Simulation summary

Crystal  Symmetry  System  Method  Calculated width of the largest electronic gap close to EF [eV]  Calculated gap between the highest occupied and lowest unoccupied levels [eV]
GeSb₂S₂Te₂  R3m  neutral Te vacancy (VTe) (3-fold site), supercell size: 28 atoms  HSE06  0.590  0.590